Simulation summary

* ferroelectric o-phase (Pca21) Hf₀.₅Zr₀.₅O₂ (001) layer between two grounded N-terminated TiN (111) contacts, cation-ordered alloy, 8 cation planes thick, rocksalt TiN coherently strained to the film, sharp interfaces, no domain walls, P with respect to cubic fluorite, oxygen excess of 1/2 per outermost cation at the upper interface, P away from that interface: r²SCAN+rVV10 (remark: not checked against measurements; an electrode reconstructed) normalized out-of-plane polarization P/P_bulk in the middle of the film 119 %
* a shorted capacitor of polar (Pca21) ZrO2 (001) between N-ended ZrN(111) electrodes, 8 cation planes thick, rock-salt ZrN strained to fit the film, single domain, polarization counted from cubic fluorite: r²SCAN+rVV10 (remark: not checked against measurements; the electrode is strained by up to 6.2%; an electrode reconstructed; an interface reacted) normalized out-of-plane polarization P/P_bulk in the middle of the film 85 %
* ferroelectric o-phase (Pca21) HfO₂ (001) layer between two grounded Ti-terminated TiN (111) contacts, 8 cation planes thick, rock-salt TiN strained to fit the film, abrupt single-domain model, polarization counted from cubic fluorite, with 1/2 O added and 1/2 H added for each outermost cation at its top interface, polarized away from the top interface: r²SCAN+rVV10 (remark: not checked against measurements) normalized out-of-plane polarization P/P_bulk in the middle of the film 101 %
* short-circuited Mo(110)/wurtzite Al₀.₆₇Sc₀.₃₃N(0001)/Mo(110) capacitor, 8 cation planes thick, ordered alloy with zigzag chains of the rarer cation, bcc Mo strained to fit the film, single domain, with Ti in place of the metal of the electrode's first plane at its top interface, polarized toward the top interface: r²SCAN+rVV10 (remark: not checked against measurements; an interface reacted) normalized out-of-plane polarization P/P_bulk in the middle of the film 100 %
* short-circuited W(110)/Hf₀.₅Zr₀.₅O₂(001)/W(110) capacitor with a polar Pca2_1 film, 8 cation planes thick, ordered alloy, bcc W strained to fit the film, abrupt single-domain model, polarization relative to cubic fluorite, Nb replacing the metal in the top electrode's first plane, P pointing toward the top interface: r²SCAN+rVV10 (remark: not checked against measurements) normalized out-of-plane polarization P/P_bulk in the middle of the film 94 %
* short-circuited W(110)/wurtzite Al₀.₆₇Sc₀.₃₃N(0001)/W(110) capacitor, 8 cation planes thick, ordered alloy with zigzag chains of the rarer cation, bcc W strained to fit the film, abrupt single-domain model, with 1/3 N added for each outermost cation at its top interface, polarized away from the top interface: r²SCAN+rVV10 (remark: not checked against measurements) normalized out-of-plane polarization P/P_bulk in the middle of the film 101 %
* shorted Hf₀.₅Zr₀.₅O₂ FeCAP (Pca21 phase, (001) orientation) with TaC(110) on both sides, 8-cation-layer ordered-alloy film, NaCl-type TaC coherently strained to it, single domain, atomically abrupt interfaces, cubic fluorite as the polarization reference: r²SCAN+rVV10 (remark: not checked against measurements) normalized out-of-plane polarization P/P_bulk in the middle of the film 77 %
* a shorted capacitor of wurtzite Al0.86Sc0.14N (0001) between N-ended NbN(111) electrodes, 8 cation planes thick, ordered alloy with zigzag chains of the rarer cation, rock-salt NbN strained to fit the film, single domain: r²SCAN+rVV10 (remark: not checked against measurements; an electrode reconstructed; an interface reacted) normalized out-of-plane polarization P/P_bulk in the middle of the film 97 %
* a shorted capacitor of polar (Pca21) Hf0.5Zr0.5O2 (111) between Pt(111) electrodes, 6 cation planes thick, ordered alloy, fcc Pt strained to fit the film, abrupt single-domain model, polarization counted from cubic fluorite, with Y in place of all the outermost cations and 1/2 O removed for each outermost cation at its top interface, polarized toward the top interface: r²SCAN+rVV10 (remark: not checked against measurements; an electrode reconstructed) normalized out-of-plane polarization P/P_bulk in the middle of the film 112 %